{"compound": "GaCoLa", "space_group": "P4/nmm, #129", "method": "r²SCAN", "modulus of elasticity in shear [GPa]": 28, "elastic modulus (E) [GPa]": 72}